Relaxed structures from a DFT study of these cases:
- C on O's site with added H near the interface of amorphous HfO2 on amorphous InGaZn4O7
- C on O's site near the interface of amorphous HfO2 on amorphous InGaZn4O7

They can include metastable forms and reference structures, such as a clean host or a free molecule. Learned potentials proposed many of the starting structures, and made any amorphous part.

A periodic cell (CGa11HHf40In11O156Zn44, charge +4, net moment 1 μB), relaxed in r2SCAN:
264
Lattice="11 0 0 0 11 0 0 0 26.5684" pbc="T T T"
O 4.394 8.58 0.123
O 10.969 7.124 0.501
O 2.979 6.449 0.551
O 9.727 9.499 0.806
In 1.496 2.472 0.887
O 6.769 8.989 0.922
Zn 0.183 10.772 1.019
Zn 7.324 7.118 1.07
O 6.167 5.545 1.299
Zn 2.802 8.349 1.288
O 1.27 4.468 1.394
Zn 5.874 1.78 1.463
In 8.016 10.523 1.536
O 1.817 9.912 1.589
O 5.12 10.969 1.567
Zn 4.385 5.985 1.879
O 10.849 1.544 2.023
Zn 10.16 7.927 2.12
O 7.78 1.433 2.267
Zn 3.285 10.988 2.252
O 2.608 1.8 2.526
Zn 5.576 9.168 2.506
O 5.354 3.199 2.641
O 8.854 4.093 2.634
Zn 6.877 4.316 2.674
O 4.254 7.837 2.737
Ga 9.283 2.334 2.756
O 8.416 7.249 2.754
Zn 1.454 5.193 3.116
O 3.404 5.465 3.589
O 7.042 9.979 3.605
Zn 0.948 1.754 3.749
O 0.093 6.485 3.661
In 3.695 3.194 3.782
O 10.214 9.163 3.892
In 9.014 5.664 4.041
O 3.942 10.586 4.129
O 1.65 3.512 4.322
Zn 5.752 0.223 4.439
Ga 3.665 7.172 4.362
Zn 8.198 8.646 4.377
O 9.894 1.839 4.516
O 7.037 4.82 4.61
O 2.186 8.318 4.633
Ga 0.384 7.967 4.733
Zn 10.055 10.907 4.747
O 1.194 0.252 5.225
O 4.958 2.136 5.214
Ga 2.683 10.006 5.278
Zn 6.373 3.366 5.614
Zn 0.897 4.61 5.695
O 8.186 7.161 5.652
O 4.898 7.34 5.687
O 9.938 4.899 5.808
Zn 6.441 6.215 5.854
Zn 9.502 2.991 6.125
O 8.915 10.351 6.215
O 5.958 10.781 6.422
O 0.047 7.956 6.544
O 2.105 5.703 6.722
Zn 5.259 8.934 6.731
Zn 4.556 1.176 6.844
Ga 1.094 1.296 6.775
O 7.738 2.318 6.881
O 0.396 2.96 6.921
Ga 7.637 0.384 7.002
O 3.284 9.517 6.984
O 5.698 4.77 7.205
In 9.5 6.569 7.192
Zn 3.834 5.304 7.499
Zn 10.224 9.543 7.482
O 2.743 1.054 7.586
O 10.956 0.354 7.926
Zn 1.606 7.288 7.865
Zn 1.09 4.292 8.233
O 6.28 8.068 8.237
O 8.32 5.266 8.523
O 5.191 1.819 8.62
In 6.629 3.363 8.585
O 0.017 5.873 8.627
Ga 2.551 10.301 8.57
O 7.552 0.005 8.831
O 9.439 8.341 8.846
O 2.842 3.997 8.929
O 3.426 6.766 8.972
O 1.29 8.955 8.982
Zn 3.293 2.174 9.305
In 6.648 6.187 9.422
Zn 4.571 8.233 9.383
Ga 0.184 0.953 9.629
Zn 5.667 0.261 9.664
In 7.648 9.046 9.71
O 4.085 10.091 9.715
O 0.069 2.898 9.759
Ga 9.731 5.469 9.938
O 1.926 0.613 10.006
O 5.444 4.629 10.151
Zn 8.098 0.997 10.504
C 10.354 3.619 10.544
In 3.423 5.293 10.512
O 7.287 2.731 10.598
H 0.828 6.399 10.621
In 10.886 8.812 10.595
O 6.116 7.787 10.72
O 9.937 0.293 10.786
O 8.254 5.781 11.085
O 3.835 1.986 11.236
O 0.097 6.672 11.195
O 6.762 10.722 11.319
O 8.915 8.665 11.499
Zn 5.484 3.039 11.552
O 9.958 3.166 11.664
In 3.212 10.879 11.652
Zn 8.035 4.024 11.875
O 2.022 4.597 11.998
O 1.447 9.606 12.021
O 3.774 6.618 12.172
Zn 2.358 2.69 12.345
Ga 5.28 7.693 12.34
Zn 10.295 1.308 12.456
Zn 8.359 7.072 12.551
O 4.324 9.232 12.576
Zn 8.329 10.086 12.606
Zn 2.593 8.159 12.728
Zn 0.649 5.732 13.034
O 4.982 4.041 13.158
Zn 5.8 10.835 13.151
O 0.96 1.491 13.308
O 6.501 6.996 13.518
O 3.955 0.559 13.604
O 8.852 0.759 13.565
Zn 3.336 5.121 13.568
O 6.316 1.772 13.662
O 7.985 3.961 13.771
O 9.676 6.418 13.802
Zn 0.938 10.482 13.771
O 1.534 7.296 14.045
O 10.163 9.671 14.045
O 2.794 3.035 14.242
Zn 6.267 4.976 14.205
O 7.065 9.621 14.168
Ga 7.981 2.151 14.43
O 0.282 4.549 14.557
Zn 10.703 7.903 14.554
Hf 4.658 2.372 14.659
Hf 0.921 2.733 15.083
Hf 9.352 4.979 15.249
Zn 3.884 10.375 15.215
O 1.957 10.063 15.336
O 9.571 2.883 15.41
O 3.268 5.777 15.37
Hf 8.741 10.213 15.371
Hf 6.598 7.866 15.471
O 4.371 8.473 15.535
O 7.375 5.773 15.618
O 8.555 8.212 15.911
O 5.207 3.893 15.957
Hf 2.48 7.566 16.028
O 7.81 1.023 16.069
O 4.83 0.976 16.151
O 0.284 1.268 16.313
O 0.525 8.122 16.378
O 2.071 3.235 16.695
O 6.373 9.557 16.848
O 9.739 5.899 16.981
O 5.674 6.899 17.047
O 9.886 10.159 16.973
Hf 3.431 4.653 17.05
Hf 1.072 10.414 17.165
Hf 9.335 2.012 17.351
Hf 6.186 0.509 17.541
O 8.029 3.638 17.549
Hf 6.648 5.088 17.469
Hf 9.974 7.87 17.61
O 2.846 8.954 17.608
O 2.609 6.322 17.787
Hf 4.793 8.528 17.916
O 10.6 3.511 18.031
O 2.265 0.695 18.065
Hf 1.241 2.314 18.482
O 4.964 4.535 18.464
O 7.95 0.871 18.672
O 10.595 1.002 18.653
O 7.763 6.091 18.808
O 8.561 8.754 18.799
O 0.217 9.288 18.833
O 5.065 10.327 18.762
O 2.476 3.946 19.099
Hf 9.555 5.015 19.071
O 0.052 6.637 19.069
O 5.494 1.81 19.202
Hf 9.477 10.563 19.578
O 5.595 7.74 19.693
Hf 1.716 5.713 19.986
Hf 4.353 3.449 20.091
O 8.751 3.487 20.222
Hf 7.687 7.729 20.302
Hf 4.465 0.141 20.446
O 0.917 2.139 20.53
O 2.683 7.522 20.532
Hf 1.243 8.975 20.516
O 2.531 10.491 20.494
Hf 7.299 2.034 20.579
O 10.976 4.666 20.637
O 9.056 1.06 20.993
O 8.969 6.367 20.966
O 3.532 1.829 21.1
O 6.044 3.644 21.091
O 3.571 5.091 21.137
O 8.653 9.413 21.148
O 0.031 10.515 21.101
O 6.264 0.455 21.357
Hf 10.234 2.725 21.465
Hf 4.669 7.443 21.537
O 4.625 9.557 21.775
Hf 1.724 0.834 21.868
O 0.031 8.051 22.008
O 6.691 8.178 22.13
O 1.362 5.934 22.242
Hf 10.196 5.921 22.469
O 5.821 6.002 22.459
O 7.621 2.504 22.671
Hf 9.841 9.947 22.766
O 10.936 1.22 22.922
O 1.721 3.239 22.945
O 1.813 9.71 22.905
Hf 6.319 10.119 22.88
O 10.235 3.939 23.082
Hf 6.502 4.189 23.059
Hf 2.91 4.712 23.067
O 3.589 7.31 23.255
Hf 1.55 7.713 23.434
O 8.247 5.494 23.496
O 8.165 10.849 23.497
O 4.591 3.552 23.635
O 8.872 8.264 23.71
O 2.482 1.011 23.767
Hf 7.132 7.159 24.018
O 5.631 0.586 24.224
O 10.957 6.728 24.436
Hf 0.517 2.489 24.512
O 5.886 8.845 24.54
Hf 7.734 1.507 24.64
O 10.843 9.667 24.621
O 2.45 5.746 24.756
Hf 4.033 1.96 24.91
Zn 9.117 4.159 24.868
Hf 1.872 10.44 24.923
O 9.533 2.063 25.037
O 7.199 3.557 25.001
O 5.627 6.038 25.103
O 2.199 8.44 25.245
Hf 3.981 7.18 25.364
O 2.363 2.96 25.61
O 10.934 4.151 25.645
Hf 9.865 8.13 25.587
O 3.625 0.077 25.831
O 8.157 7.117 25.868
O 0.831 0.879 26.01
Hf 5.487 10.197 26.142
O 7.243 0.375 26.278
Zn 5.938 4.409 26.268
Hf 1.097 5.645 26.333
O 5.121 2.62 26.416

A periodic cell (CGa11HHf40In11O156Zn44, charge +4, net moment 1 μB), relaxed in r2SCAN:
264
Lattice="11 0 0 0 11 0 0 0 26.5684" pbc="T T T"
O 4.405 8.585 0.138
O 10.986 7.133 0.517
O 2.993 6.454 0.554
O 9.727 9.505 0.809
In 1.499 2.467 0.877
O 6.78 8.994 0.914
Zn 0.187 10.772 1.004
Zn 7.335 7.122 1.066
O 6.173 5.554 1.281
Zn 2.796 8.339 1.271
O 1.294 4.465 1.373
Zn 5.862 1.792 1.471
In 8.015 10.532 1.538
O 1.811 9.896 1.587
O 5.126 10.975 1.571
Zn 4.39 5.96 1.879
O 10.842 1.541 2.002
Zn 10.157 7.944 2.126
Zn 3.284 10.968 2.243
O 7.764 1.444 2.264
O 2.597 1.775 2.52
Zn 5.579 9.165 2.487
O 5.33 3.237 2.621
O 8.869 4.094 2.611
Zn 6.892 4.313 2.631
Ga 9.28 2.332 2.74
O 8.422 7.247 2.753
O 4.287 7.812 2.755
Zn 1.448 5.19 3.086
O 3.385 5.457 3.59
O 7.042 9.972 3.598
Zn 0.927 1.734 3.737
O 0.086 6.428 3.715
In 3.668 3.18 3.76
O 10.212 9.127 3.909
In 8.989 5.657 4.045
O 3.933 10.478 4.099
O 1.627 3.5 4.298
Ga 3.649 7.167 4.345
Zn 5.723 0.195 4.412
Zn 8.18 8.635 4.391
O 9.884 1.815 4.493
O 7.031 4.796 4.563
O 2.156 8.27 4.67
Zn 10.036 10.884 4.744
Ga 0.349 7.92 4.779
O 4.917 2.026 5.12
O 1.183 0.233 5.212
Ga 2.657 9.98 5.266
Zn 6.29 3.316 5.486
Zn 0.813 4.612 5.611
O 8.117 7.149 5.654
O 9.877 4.886 5.829
O 4.752 7.192 5.83
Zn 6.447 6.116 5.899
Zn 9.435 2.973 6.094
O 8.887 10.327 6.205
O 5.928 10.748 6.407
O 10.975 7.891 6.576
Zn 4.532 1.154 6.809
Ga 1.059 1.269 6.765
O 7.673 2.295 6.789
O 1.989 5.595 6.832
Zn 5.234 8.914 6.752
O 0.342 2.923 6.877
O 5.452 4.609 6.941
Ga 7.605 0.381 6.967
O 3.272 9.547 6.98
Zn 3.894 5.747 7.176
In 9.351 6.519 7.268
Zn 10.171 9.497 7.493
O 2.717 1.078 7.581
O 10.938 0.309 7.913
Zn 1.443 7.247 7.946
Zn 0.968 4.316 8.1
O 7.914 5.191 8.23
O 6.257 8.113 8.26
In 6.556 3.475 8.432
O 5.16 1.868 8.574
O 10.892 5.859 8.631
Ga 2.515 10.291 8.572
O 7.534 0.056 8.809
O 9.371 8.28 8.83
O 3.401 6.81 8.892
O 1.25 8.958 8.999
Zn 3.301 2.087 9.29
O 2.406 3.865 9.383
Zn 4.591 8.261 9.378
Zn 5.655 0.309 9.639
Ga 0.124 0.925 9.615
In 6.765 6.222 9.569
O 10.928 2.882 9.719
In 7.653 9.111 9.703
O 4.067 10.12 9.709
O 1.879 0.622 10.005
O 5.356 4.713 10.073
H 1.874 3.714 10.185
Ga 10.205 5.645 10.329
Zn 8.062 1.096 10.472
O 7.246 2.828 10.528
In 3.413 5.488 10.519
C 10.425 3.635 10.625
In 10.948 8.748 10.682
O 9.872 0.328 10.793
O 6.123 7.826 10.751
O 8.416 5.804 11.014
O 3.863 1.977 11.213
O 0.26 6.76 11.339
O 6.758 10.785 11.303
Zn 5.458 3.142 11.461
O 8.914 8.711 11.487
O 9.978 3.15 11.713
In 3.224 10.896 11.653
Zn 8.075 4.04 11.819
O 2.121 4.573 12.001
O 1.481 9.652 12.06
O 3.802 6.675 12.229
Zn 2.454 2.667 12.413
Ga 5.311 7.753 12.387
Zn 10.328 1.284 12.458
Zn 8.41 7.116 12.534
O 4.352 9.284 12.6
Zn 8.329 10.144 12.58
Zn 2.606 8.2 12.766
Zn 0.742 5.787 13.019
O 5.016 4.047 13.143
Zn 5.818 10.88 13.151
O 0.987 1.52 13.32
O 6.545 7.005 13.512
O 3.964 0.605 13.609
O 8.885 0.771 13.589
Zn 3.385 5.128 13.596
O 6.358 1.781 13.708
O 8.026 3.989 13.721
O 9.663 6.476 13.831
Zn 0.964 10.519 13.811
O 1.58 7.329 14.096
O 10.198 9.69 14.058
Zn 6.314 4.985 14.174
O 7.085 9.635 14.157
O 2.828 3.065 14.29
Ga 8.025 2.186 14.428
O 0.301 4.577 14.507
Zn 10.741 7.924 14.56
Hf 4.702 2.386 14.68
Hf 0.928 2.767 15.085
Hf 9.377 5.025 15.227
Zn 3.91 10.396 15.217
O 9.579 2.929 15.422
O 3.301 5.795 15.395
O 1.989 10.084 15.363
Hf 8.758 10.23 15.364
Hf 6.624 7.877 15.472
O 4.399 8.492 15.534
O 7.388 5.767 15.618
O 8.569 8.224 15.918
O 5.232 3.906 15.972
O 7.841 1.04 16.078
Hf 2.506 7.584 16.058
O 4.848 0.989 16.167
O 0.278 1.279 16.288
O 0.55 8.147 16.4
O 2.055 3.263 16.71
O 6.405 9.58 16.842
O 9.76 5.907 16.978
O 9.892 10.164 16.979
Hf 3.441 4.657 17.063
O 5.703 6.917 17.051
Hf 1.066 10.438 17.17
Hf 9.349 2.026 17.357
Hf 6.219 0.527 17.544
Hf 6.663 5.092 17.47
O 8.032 3.636 17.595
Hf 9.985 7.882 17.612
O 2.889 8.947 17.636
O 2.595 6.306 17.814
Hf 4.837 8.551 17.921
O 2.276 0.712 18.057
O 10.611 3.518 18.051
Hf 1.256 2.327 18.494
O 4.977 4.553 18.472
O 10.621 1 18.642
O 7.974 0.884 18.684
O 7.783 6.108 18.805
O 8.576 8.767 18.806
O 0.233 9.3 18.841
O 5.111 10.343 18.774
O 2.498 3.945 19.113
Hf 9.564 5.025 19.08
O 0.058 6.648 19.075
O 5.515 1.825 19.208
Hf 9.496 10.571 19.582
O 5.617 7.749 19.698
Hf 1.734 5.727 19.968
Hf 4.374 3.459 20.097
O 8.765 3.506 20.248
Hf 7.705 7.737 20.306
Hf 4.484 0.152 20.449
O 0.928 2.145 20.535
O 2.696 7.528 20.538
Hf 1.261 8.985 20.521
O 2.548 10.502 20.492
Hf 7.318 2.044 20.582
O 10.994 4.678 20.644
O 9.077 1.071 20.995
O 8.983 6.374 20.972
O 3.547 1.839 21.102
O 6.064 3.654 21.098
O 3.592 5.107 21.14
O 0.047 10.522 21.107
O 8.67 9.422 21.154
O 6.279 0.469 21.367
Hf 10.249 2.736 21.473
Hf 4.684 7.444 21.537
O 4.642 9.564 21.772
Hf 1.74 0.843 21.868
O 0.045 8.055 22.014
O 6.707 8.186 22.136
O 1.378 5.941 22.252
Hf 10.217 5.926 22.466
O 5.842 6.01 22.459
O 7.638 2.509 22.679
Hf 9.856 9.953 22.771
O 10.952 1.224 22.929
O 1.738 3.24 22.942
O 1.829 9.712 22.903
Hf 6.33 10.125 22.881
O 10.255 3.945 23.093
Hf 6.519 4.195 23.062
Hf 2.924 4.718 23.064
O 3.608 7.322 23.257
Hf 1.567 7.717 23.436
O 8.264 5.499 23.499
O 8.178 10.853 23.501
O 4.606 3.558 23.635
O 8.889 8.27 23.717
O 2.507 1.01 23.761
Hf 7.149 7.163 24.016
O 5.641 0.588 24.228
O 10.978 6.733 24.45
Hf 0.528 2.499 24.51
O 5.886 8.845 24.544
Hf 7.749 1.513 24.642
O 10.861 9.669 24.626
O 2.474 5.753 24.757
Hf 4.045 1.965 24.904
Zn 9.129 4.168 24.874
Hf 1.887 10.444 24.919
O 9.546 2.069 25.043
O 7.214 3.561 25.005
O 5.642 6.042 25.097
O 2.219 8.446 25.248
Hf 4.003 7.191 25.363
O 2.373 2.961 25.603
O 10.945 4.158 25.648
Hf 9.879 8.134 25.593
O 3.634 0.082 25.836
O 8.172 7.118 25.869
O 0.843 0.88 26.004
Hf 5.497 10.204 26.139
O 7.252 0.377 26.276
Zn 5.944 4.412 26.258
Hf 1.109 5.657 26.322
O 5.129 2.624 26.414

A periodic cell (CGa11HHf40In11O156Zn44, charge +4, net moment 1 μB), relaxed in r2SCAN:
264
Lattice="11 0 0 0 11 0 0 0 26.5684" pbc="T T T"
O 4.422 8.553 0.127
O 10.97 7.102 0.523
O 2.99 6.398 0.579
O 9.731 9.476 0.839
In 1.48 2.454 0.915
O 6.764 8.974 0.962
Zn 7.333 7.109 1.097
Zn 0.16 10.762 1.051
O 6.192 5.531 1.292
Zn 2.834 8.305 1.317
O 1.196 4.443 1.392
O 1.884 9.93 1.35
Zn 5.849 1.783 1.503
In 8.014 10.497 1.587
O 5.142 10.96 1.566
Zn 4.401 5.901 1.915
O 10.828 1.512 2.033
Zn 10.148 7.878 2.164
Zn 3.29 10.968 2.217
O 7.754 1.424 2.27
O 2.584 1.756 2.546
Zn 5.563 9.14 2.549
O 5.275 3.259 2.585
O 8.853 4.067 2.637
Zn 6.875 4.284 2.667
O 4.248 7.788 2.74
Ga 9.265 2.309 2.78
O 8.399 7.227 2.781
Zn 1.422 5.163 3.12
O 3.369 5.435 3.602
O 7.038 9.948 3.63
O 0.059 6.442 3.677
Zn 0.92 1.718 3.779
In 3.663 3.164 3.797
O 10.215 9.117 3.916
In 8.973 5.634 4.073
O 3.922 10.48 4.073
O 1.617 3.482 4.322
Zn 5.716 0.175 4.449
Ga 3.645 7.144 4.375
O 9.882 1.79 4.523
Zn 8.183 8.623 4.46
O 7.016 4.767 4.586
O 2.148 8.274 4.629
Ga 0.349 7.898 4.788
Zn 10.053 10.859 4.776
O 4.933 2.025 5.138
O 1.183 0.221 5.244
Ga 2.666 9.965 5.266
Zn 6.324 3.293 5.565
Zn 0.831 4.559 5.695
O 8.139 7.102 5.685
O 4.883 7.303 5.697
O 9.891 4.847 5.829
Zn 6.401 6.117 5.889
Zn 9.458 2.945 6.139
O 8.89 10.279 6.216
O 5.938 10.74 6.43
O 10.978 7.868 6.583
O 2.011 5.669 6.724
Ga 1.063 1.246 6.815
Zn 4.55 1.158 6.84
O 7.703 2.268 6.822
Zn 5.263 8.887 6.755
O 0.355 2.909 6.941
Ga 7.624 0.35 6.99
O 5.522 4.59 7.003
O 3.275 9.5 6.963
In 9.399 6.461 7.276
Zn 3.769 5.261 7.396
Zn 10.185 9.466 7.515
O 2.732 1.032 7.594
Zn 1.566 7.247 7.875
O 10.929 0.288 7.96
Zn 1.035 4.255 8.242
O 8.03 5.129 8.339
O 6.312 8.097 8.294
In 6.62 3.436 8.511
O 5.203 1.849 8.583
Ga 2.537 10.261 8.555
O 10.924 5.811 8.668
O 7.577 0.025 8.821
O 2.809 3.993 8.904
O 3.444 6.781 8.871
O 9.406 8.262 8.886
O 1.28 8.908 8.976
Zn 3.288 2.175 9.274
Zn 4.612 8.21 9.37
Zn 5.662 0.284 9.616
In 6.805 6.218 9.568
Ga 0.135 0.861 9.682
O 4.09 10.074 9.67
O 0.041 2.837 9.822
In 7.652 9.092 9.762
O 1.9 0.583 10.009
O 5.484 4.664 10.109
Ga 10.124 5.563 10.312
In 3.503 5.337 10.387
Zn 8.066 1.04 10.512
O 7.282 2.775 10.614
In 10.928 8.6 10.614
C 10.433 3.581 10.664
O 6.101 7.762 10.797
O 9.866 0.302 10.858
O 8.397 5.764 11.094
O 3.873 1.938 11.174
O 6.747 10.708 11.257
O 0.268 6.579 11.397
Zn 5.487 3.048 11.527
O 8.925 8.584 11.51
H 1.316 4.826 11.554
In 3.215 10.806 11.587
O 9.959 3.118 11.753
O 2.136 4.384 11.826
Zn 8.056 4.018 11.913
O 1.391 9.592 11.984
O 3.694 6.566 12.152
Zn 2.395 2.445 12.345
Ga 5.209 7.677 12.395
O 4.216 9.188 12.539
Zn 10.253 1.26 12.551
Zn 8.272 7.066 12.624
Zn 2.481 8.084 12.603
Zn 8.469 10.032 12.631
O 4.979 4.076 13.126
Zn 5.846 10.866 13.053
Zn 0.361 6.021 13.28
O 0.936 1.476 13.368
O 3.971 0.592 13.528
O 8.729 0.786 13.588
O 6.275 1.828 13.585
Zn 3.327 5.107 13.559
O 6.414 6.986 13.592
O 7.947 4.049 13.849
Zn 0.887 10.393 13.751
O 9.503 6.44 13.99
O 7.043 9.565 14.014
O 1.417 7.496 14.087
O 10.056 9.765 14.067
O 2.778 3.098 14.155
Zn 6.231 5.046 14.256
Ga 7.919 2.23 14.406
Hf 4.641 2.393 14.607
O 0.236 4.654 14.641
Zn 10.429 8.014 14.705
Hf 0.923 2.819 15.077
Zn 3.938 10.423 15.14
O 9.637 2.807 15.298
O 3.16 5.864 15.322
O 2.007 10.088 15.292
O 4.387 8.52 15.371
Hf 8.507 10.358 15.417
Hf 9.299 4.915 15.456
Hf 6.5 7.992 15.555
O 7.35 5.936 15.72
O 5.177 3.992 15.877
Hf 2.494 7.757 15.881
O 8.657 8.307 15.975
O 4.791 1.012 16.123
O 7.665 1.254 16.068
O 0.458 1.406 16.424
O 0.485 8.319 16.389
O 6.747 9.817 16.547
O 2.168 3.312 16.63
O 9.762 10.688 16.923
Hf 3.517 4.71 16.983
O 9.911 6.01 17.101
Hf 1.127 10.507 17.117
O 5.61 7.083 17.21
Hf 9.383 1.939 17.257
O 8.178 3.882 17.307
Hf 6.135 0.456 17.514
Hf 6.669 5.245 17.524
Hf 9.965 7.955 17.607
O 2.688 9.039 17.599
O 10.632 3.561 17.732
O 2.952 6.51 17.762
O 2.285 0.755 18.132
Hf 1.261 2.403 18.438
O 5.045 4.487 18.45
Hf 4.254 8.047 18.465
O 5.054 10.03 18.613
O 7.907 0.919 18.673
O 0.109 9.516 18.711
O 10.532 1.265 18.815
O 7.858 6.142 18.819
O 8.552 8.832 18.778
O 2.588 3.995 19.002
Hf 9.582 4.902 18.965
O 5.414 1.7 19.167
O 0.465 7.04 19.294
Hf 9.467 10.66 19.555
O 5.734 7.56 19.848
Hf 4.361 3.356 20.067
O 8.786 3.42 20.07
Hf 1.816 5.674 20.059
O 0.167 4.49 20.195
Hf 4.495 0.014 20.306
O 3.033 7.595 20.274
Hf 7.79 7.749 20.316
Hf 1.178 8.825 20.287
O 2.585 10.306 20.436
O 1.144 2.097 20.534
Hf 7.322 1.989 20.597
O 9.135 6.389 20.916
O 0.136 10.458 21.043
O 9.096 1.069 21.052
O 3.645 1.677 21.139
O 6.063 3.615 21.05
O 3.6 5.017 21.137
O 8.769 9.412 21.125
O 6.354 0.295 21.189
Hf 10.391 2.715 21.329
Hf 4.803 7.474 21.651
Hf 1.821 0.682 21.841
O 4.666 9.538 21.797
O 0.126 8.126 22.023
O 1.372 5.988 22.136
O 6.796 8.195 22.174
O 5.886 5.996 22.54
Hf 10.08 6.138 22.637
O 7.527 2.407 22.668
Hf 9.948 9.948 22.72
O 0.016 1.221 22.827
O 10.196 4.082 22.785
Hf 6.349 10.159 22.868
O 1.707 3.328 22.983
O 1.917 9.75 23.033
Hf 6.505 4.137 23.068
Hf 2.936 4.746 23.074
O 3.585 7.24 23.26
Hf 1.605 7.761 23.453
O 8.223 10.751 23.511
O 4.597 3.559 23.634
O 8.242 5.47 23.552
O 9.044 8.035 23.604
O 2.421 1.056 23.829
Hf 7.15 7.161 24.06
O 5.689 0.603 24.186
Hf 0.629 2.399 24.486
O 0.067 6.741 24.504
O 5.926 8.848 24.527
Hf 7.769 1.453 24.633
O 10.859 9.657 24.626
Zn 9.201 4.059 24.721
O 2.482 5.708 24.787
Hf 4.064 1.963 24.919
O 9.597 2.045 24.893
O 7.241 3.507 24.976
Hf 1.927 10.425 25.038
O 5.662 6.036 25.147
O 2.23 8.404 25.283
Hf 3.987 7.125 25.416
O 0 4.123 25.518
Hf 9.922 8.134 25.624
O 2.424 2.931 25.674
O 3.709 0.072 25.807
O 8.168 7.216 25.881
O 0.832 0.877 26.037
Hf 5.541 10.159 26.163
O 7.311 0.313 26.261
Zn 6.009 4.382 26.272
Hf 1.098 5.616 26.325
O 5.194 2.591 26.4
